[r²SCAN+rVV10] wurtzite GaN(0001) sandwiched between short-circuited N-terminated WN(0001) electrodes, 8 cation planes thick, NiAs-type WN strained to fit the film, abrupt single-domain model, planes counted from the interface that the polarization points away from (remark: not checked against measurements; an electrode reconstructed): Bader charge averaged over the cations in cation plane 7 = 1.62 e, Bader charge averaged over the cations in cation plane 8 = 1.68 e
[r²SCAN+rVV10] (001)-oriented ferroelectric BaTiO3 film (P4mm) sandwiched between short-circuited TiN(001) electrodes, 17 cation planes thick, ending in BaO, rock-salt TiN strained to fit the film, abrupt single-domain model, planes counted from the interface that the polarization points away from (remark: not checked against measurements; the electrode is strained by up to 6.1%): Bader charge averaged over the cations in cation plane 7 = 1.56 e, Bader charge averaged over the cations in cation plane 8 = 2.28 e, Bader charge averaged over the cations in cation plane 9 = 1.56 e, Bader charge averaged over the cations in cation plane 10 = 2.28 e, Bader charge averaged over the cations in cation plane 11 = 1.56 e, Bader charge averaged over the cations in cation plane 12 = 2.28 e
[r²SCAN+rVV10] polar o-phase (Pca21) Hf0.5Zr0.5O2(001) with CoAl(110) top and bottom contacts shorted together, 8 cation planes thick, ordered alloy, CsCl-type CoAl strained to fit the film, abrupt single-domain model, polarization counted from cubic fluorite, polarized from bottom to top, with one O moved from the film's outermost layer into the electrode at the top interface, one per 79 Å², neutral cell, planes counted from the interface that the polarization points away from (remark: not checked against measurements; the electrode is strained by up to 6.9%): Bader charge averaged over the cations in cation plane 7 = 2.66 e, Bader charge averaged over the cations in cation plane 8 = 2.30 e
[r²SCAN+rVV10] zero-bias junction of FE HfO2(001) (Pca2_1) with B-terminated ZrB2(0001) on both sides, 8 cation planes thick, AlB2-type ZrB2 strained to fit the film, abrupt single-domain model, polarization counted from cubic fluorite, planes counted from the interface that the polarization points away from (remark: not checked against measurements): Bader charge averaged over the cations in cation plane 7 = 2.66 e, Bader charge averaged over the cations in cation plane 8 = 2.47 e
[r²SCAN+rVV10] zero-bias MIM junction of FE Hf0.5Zr0.5O2(001) (Pca2_1) with Rh(111) on both sides, 8 cation planes thick, ordered alloy, fcc Rh strained to fit the film, abrupt single-domain model, polarization counted from cubic fluorite, planes counted from the interface that the polarization points away from (remark: not checked against measurements; the electrode is strained by up to 5.4%): Bader charge averaged over the cations in cation plane 7 = 2.67 e, Bader charge averaged over the cations in cation plane 8 = 2.45 e
[r²SCAN+rVV10] zero-bias junction of FE Hf0.5Zr0.5O2(001) (Pca2_1) with Ti-terminated TiN(111) on both sides, 8 cation planes thick, ordered alloy, rock-salt TiN strained to fit the film, abrupt single-domain model, polarization counted from cubic fluorite, polarized from bottom to top, with one O vacancy between cation planes 3 and 4 from the bottom, on a site that is fourfold in the bulk, one per 79 Å², neutral cell, planes counted from the interface that the polarization points away from (remark: not checked against measurements; the film became distorted at an interface): Bader charge averaged over the cations in cation plane 7 = 2.54 e, Bader charge averaged over the cations in cation plane 8 = 1.96 e
[r²SCAN+rVV10] wurtzite-type AlN(0001) capacitor with Ni-terminated NiSi2(001) electrodes at zero bias, 8 cation planes thick, fluorite-type NiSi2 strained to fit the film, abrupt single-domain model, planes counted from the interface that the polarization points away from (remark: not checked against measurements; an electrode reconstructed): Bader charge averaged over the cations in cation plane 7 = 2.39 e, Bader charge averaged over the cations in cation plane 8 = 2.29 e
[r²SCAN+rVV10] a shorted capacitor of wurtzite GaN (0001) between W(110) electrodes, 8 cation planes thick, bcc W strained to fit the film, single domain, planes counted from the interface that the polarization points away from (remark: not checked against measurements; an interface reacted): Bader charge averaged over the cations in cation plane 7 = 1.61 e, Bader charge averaged over the cations in cation plane 8 = 1.14 e
[r²SCAN+rVV10] wurtzite-type AlN(0001) capacitor with C-terminated TaC(111) electrodes at zero bias, 8 cation planes thick, rock-salt TaC strained to fit the film, abrupt single-domain model, planes counted from the interface that the polarization points away from (remark: not checked against measurements): Bader charge averaged over the cations in cation plane 7 = 2.40 e, Bader charge averaged over the cations in cation plane 8 = 2.38 e
[r²SCAN+rVV10] short-circuited Ta(110)/wurtzite AlN(0001)/Ta(110) capacitor, 8 cation planes thick, bcc Ta strained to fit the film, abrupt single-domain model, planes counted from the interface that the polarization points away from (remark: not checked against measurements): Bader charge averaged over the cations in cation plane 7 = 2.39 e, Bader charge averaged over the cations in cation plane 8 = 1.89 e
[r²SCAN+rVV10] wurtzite-structured GaN(0001) thin film with hafnium (0001) top and bottom electrodes shorted together, 8 cation planes thick, hcp Hf strained to fit the film, single domain, planes counted from the interface that the polarization points away from (remark: not checked against measurements; an interface reacted): Bader charge averaged over the cations in cation plane 7 = 1.26 e, Bader charge averaged over the cations in cation plane 8 = -0.62 e
[r²SCAN+rVV10] polar o-phase (Pca21) HfO2(001) with CoAl(110) top and bottom contacts shorted together, 8 cation planes thick, CsCl-type CoAl strained to fit the film, abrupt single-domain model, polarization counted from cubic fluorite, planes counted from the interface that the polarization points away from (remark: not checked against measurements; the electrode is strained by up to 7.3%): Bader charge averaged over the cations in cation plane 7 = 2.66 e, Bader charge averaged over the cations in cation plane 8 = 2.37 e
[r²SCAN+rVV10] short-circuited Ir(001)/PbTiO3(001)/Ir(001) capacitor with a tetragonal P4mm film, 17 cation planes thick, ending in PbO, fcc Ir strained to fit the film, abrupt single-domain model, planes counted from the interface that the polarization points away from (remark: not checked against measurements): Bader charge averaged over the cations in cation plane 7 = 1.42 e, Bader charge averaged over the cations in cation plane 8 = 2.28 e, Bader charge averaged over the cations in cation plane 9 = 1.42 e, Bader charge averaged over the cations in cation plane 10 = 2.28 e, Bader charge averaged over the cations in cation plane 11 = 1.42 e, Bader charge averaged over the cations in cation plane 12 = 2.28 e
[r²SCAN+rVV10] a shorted capacitor of wurtzite Al0.75Sc0.25N (0001) between Si-ended NiSi2(111) electrodes, 8 cation planes thick, ordered alloy with zigzag chains of the rarer cation, fluorite-type NiSi2 strained to fit the film, abrupt single-domain model, planes counted from the interface that the polarization points away from (remark: not checked against measurements): Bader charge averaged over the cations in cation plane 7 = 2.26 e, Bader charge averaged over the cations in cation plane 8 = 2.19 e
[r²SCAN+rVV10] polar o-phase (Pca21) Hf0.5Zr0.5O2(001) with RhAl(110) top and bottom contacts shorted together, 8 cation planes thick, ordered alloy, CsCl-type RhAl strained to fit the film, abrupt single-domain model, polarization counted from cubic fluorite, polarized from bottom to top, with one O moved from the film's outermost layer into the electrode at the bottom interface, one per 79 Å², neutral cell, planes counted from the interface that the polarization points away from (remark: not checked against measurements; an electrode reconstructed): Bader charge averaged over the cations in cation plane 7 = 2.66 e, Bader charge averaged over the cations in cation plane 8 = 2.41 e
[r²SCAN+rVV10] short-circuited Pd(001)/BaTiO3(001)/Pd(001) capacitor with a tetragonal P4mm film, 16 cation planes thick, ending in TiO2 below and BaO above, fcc Pd strained to fit the film, abrupt single-domain model, polarized toward the top interface, planes counted from the interface that the polarization points away from (remark: not checked against measurements): Bader charge averaged over the cations in cation plane 7 = 2.28 e, Bader charge averaged over the cations in cation plane 8 = 1.56 e, Bader charge averaged over the cations in cation plane 9 = 2.28 e, Bader charge averaged over the cations in cation plane 10 = 1.56 e, Bader charge averaged over the cations in cation plane 11 = 2.29 e, Bader charge averaged over the cations in cation plane 12 = 1.56 e